When Cr substituting for Mn in MnFeSn4 (space group I422) (1 in 4) is calculated with r²SCAN, the energy of substitution is 0.41 eV.

When the Sc4CS3 (100) surface (space group I4/mmm) (10.1 Å film) is calculated with r²SCAN, the average nearest-neighbor distance is 2.369 Å, the vertical distance between the film's topmost and bottommost nuclei is 8.019 Å and the minimum distance between any two atoms is 2.167 Å.

We ran LDA on nitrogen-site oxygen (ON) (site 3 of 5) in Hf3Nb4C2N5 (space group P1) (1 in 10) (remark: doubtful: it includes the strain energy of another functional's geometry) and found that its energy of substitution is -1.30 eV.

When Cd4Se3S (space group Amm2) is calculated with Stillinger-Weber (force field), the shear modulus (VRH average) is 24.95 GPa, the E_Hill is 64.53 GPa, the CdSe–CdS mixing energy (P42/mnm endmembers as reference) is 3.431 meV/atom, the ν (Hill average) is 0.293, the polycrystalline longitudinal sound velocity is 4.095 km s⁻¹ and the polycrystalline transverse sound velocity is 2.215 km s⁻¹.

When a neutral native indium interstitial (In_{i}) in La-Pt-Ni-In compound La3Pt2NiIn3 (space group P31m) (27-atom cell, from the pure elements) is calculated with SOGGA (remark: doubtful: it includes the strain energy of another functional's geometry), the ΔEf is 2.03 eV.

When a neutral Ti vacancy in BaTi2Nb2O6 (space group P4/mmm) (33-atom cell) is calculated with r²SCAN, the average nearest-neighbor outward relaxation at the defect site is 0.188 Å and the displacement d_max of the most displaced host atom is 0.234 Å.

When Mg2HgZnS4 (space group I-42m) is calculated with HSE, the calculated band gap Eg is 2.82 eV.

When lithium-site magnesium (MgLi) in lithium calcium silicide LiCaSi2 (space group Pnma) (12.5% Mg) is calculated with r²SCAN, the average DOS within approximately ±0.4 eV of the Fermi level is 0.251 states/eV per atom.

We ran r²SCAN on CuIn3As2Te2 (space group P-4m2) and found that its cell length a is 4.387 Å and its lattice constant c is 12.26 Å.

We ran r2SCAN+D3(BJ) on HfSn3S7Se (space group Cm) and found that its calculated max. energy gap near EF is 0.413 eV and its calculated gap between the highest occupied and lowest unoccupied levels is 0.413 eV.

When the AlBAs2 (11-20) surface (space group R3m) (9.2 Å film) is calculated with HISS, the calculated smallest direct gap is 1.717 eV.

When scandium-site yttrium (YSc) (9-fold site) in Sc4N2Te3 (space group Pnma) (1 in 16) is calculated with AM05 (remark: doubtful: it includes the strain energy of another functional's geometry), the energy of substitution is -0.12 eV.